Computed values

DFT (r2SCAN) predicts that Y₂NiIr₄Ga₃ [P4̄m2] has a gallium 4s occupation number per atom of 1.2, a DOS-weighted average of E − EF over occupied Ga 4s states of -7.38 eV, a gallium 4p occupation number per atom of 2.3 and a DOS-weighted average of E − EF over occupied Ga 4p states of -3.55 eV.
DFT (r2SCAN) predicts that ZnIn₂Ga₂ [R3̄m] has a gallium 4s occupation number per atom of 1.5, a DOS-weighted average of E − EF over occupied Ga 4s states of -5.39 eV, a gallium 4p occupation number per atom of 2.1 and a DOS-weighted average of E − EF over occupied Ga 4p states of -3.72 eV.
r2SCAN+U predicts that Y₄Ni₃MnO₁₂ [P1̄] has an yttrium 4d occupation number per atom of 1.2, a centroid of the occupied Y 4d PDOS (E_VBM = 0) of -3.33 eV, a nickel 3d occupation number per atom of 8.1, a centroid of the occupied Ni 3d PDOS (E_VBM = 0) of -3.35 eV, a manganese 3d occupation number per atom of 4.8 and a centroid of the occupied Mn 3d PDOS (E_VBM = 0) of -4.14 eV.
DFT (r2SCAN) gives CaLa2Sn5 [Cmcm] a tin 5p occupation number per atom of 2.7 and a DOS-weighted average of E − EF over occupied Sn 5p states of -2.70 eV.
DFT (r2SCAN) gives CsCdPdF₆ [Imma] a fluorine 2p occupation number per atom of 5.7 and a centroid of the occupied F 2p PDOS (E_VBM = 0) of -4.40 eV.
r2SCAN+rVV10 gives Li₂Tl₂GeTe₄ [Fmm2] a thallium 6s occupation number per atom of 1.9, a centroid of the occupied Tl 6s PDOS (E_VBM = 0) of -4.83 eV, a thallium 6p occupation number per atom of 1.1, a germanium 4s occupation number per atom of 1.4, a centroid of the occupied Ge 4s PDOS (E_VBM = 0) of -9.13 eV and a germanium 4p occupation number per atom of 2.5.
r2SCAN+rVV10 gives BiSb₂As [R3m] an antimony 5p occupation number per atom of 3.1, a DOS-weighted average of E − EF over occupied Sb 5p states of -3.21 eV, an arsenic 4s occupation number per atom of 1.8, a DOS-weighted average of E − EF over occupied As 4s states of -11.20 eV, an arsenic 4p occupation number per atom of 3.3 and a DOS-weighted average of E − EF over occupied As 4p states of -3.89 eV.
DFT (r2SCAN) gives LaYCu₁₀ [Pmmm] a copper 3d occupation number per atom of 9.7 and a DOS-weighted average of E − EF over occupied Cu 3d states of -3.23 eV.
DFT (r2SCAN) gives La₂Pt₉Al [Cmmm] a lanthanum 5d occupation number per atom of 2.0, a DOS-weighted average of E − EF over occupied La 5d states of -3.33 eV, a lanthanum 4f occupation number per atom of 0.2, a DOS-weighted average of E − EF over occupied La 4f states of -2.27 eV, a platinum 5d occupation number per atom of 9.0 and a DOS-weighted average of E − EF over occupied Pt 5d states of -3.31 eV.
DFT (r2SCAN) predicts that Na3LiPb2O6 [C2/m] has a lead 6s occupation number per atom of 0.9, a centroid of the occupied Pb 6s PDOS (E_VBM = 0) of -6.29 eV, a lead 6p occupation number per atom of 0.9, a centroid of the occupied Pb 6p PDOS (E_VBM = 0) of -2.71 eV, an oxygen 2p occupation number per atom of 5.0 and a centroid of the occupied O 2p PDOS (E_VBM = 0) of -1.25 eV.
r2SCAN+rVV10 gives C₁₂H₈FeN₂ [P2₁/m] a carbon 2p occupation number per atom of 2.8 and a centroid of the occupied C 2p PDOS (E_VBM = 0) of -5.25 eV.
r2SCAN+rVV10 predicts that Magnus's green salt (diamminedichloridoplatinum(II)) has a chlorine 3p occupation number per atom of 5.5 and a centroid of the occupied Cl 3p PDOS (E_VBM = 0) of -4.27 eV.
DFT (r2SCAN) predicts that Nd₃RuO₇ [Amm2] has a neodymium 5d occupation number per atom of 1.2, a centroid of the occupied Nd 5d PDOS (E_VBM = 0) of -2.63 eV, a ruthenium 4d occupation number per atom of 5.5, a centroid of the occupied Ru 4d PDOS (E_VBM = 0) of -4.03 eV, an oxygen 2p occupation number per atom of 4.9 and a centroid of the occupied O 2p PDOS (E_VBM = 0) of -2.29 eV.
r2SCAN+U predicts that CoPd₂F₉ [C2] has a cobalt 3d occupation number per atom of 7.0, a centroid of the occupied Co 3d PDOS (E_VBM = 0) of -3.06 eV, a palladium 4d occupation number per atom of 7.7, a centroid of the occupied Pd 4d PDOS (E_VBM = 0) of -3.98 eV, a fluorine 2p occupation number per atom of 5.6 and a centroid of the occupied F 2p PDOS (E_VBM = 0) of -4.33 eV.
DFT (r2SCAN) gives RuTa4S8 [P63/mmc] a ruthenium 4d occupation number per atom of 7.0, a DOS-weighted average of E − EF over occupied Ru 4d states of -2.69 eV, a tantalum 5d occupation number per atom of 4.0, a sulfur 3p occupation number per atom of 4.4 and a DOS-weighted average of E − EF over occupied S 3p states of -4.23 eV.
DFT (r2SCAN) gives VNiPt₄ [C2/m] a vanadium 3d occupation number per atom of 3.8, a DOS-weighted average of E − EF over occupied V 3d states of -2.33 eV, a nickel 3d occupation number per atom of 8.7, a DOS-weighted average of E − EF over occupied Ni 3d states of -2.00 eV, a platinum 5d occupation number per atom of 8.9 and a DOS-weighted average of E − EF over occupied Pt 5d states of -3.72 eV.